Computed values

DFT-r2SCAN run on K2TiO2(O2) in C2/c finished: K_0 = 56 GPa
DFT-r2SCAN run on Ca5Ga19Si in I4, interstitial H (remark: in a cell of 25 atoms) finished: binding energy (BE) of one additional H atom = -0.69 eV, volume occupied by a single inserted H atom = 5.4 Å^3
DFT-HSE06 run on orthorhombic CsCu2VTe4 in Pma2 finished: calculated direct band gap = 1.46 eV, calculated band gap with SOC = 1.05 eV
r²SCAN+rVV10 run on tetragonal Ca4LaAsSe4 in I4/m finished: total magnetic moment per atom = 0.00 μ_B/atom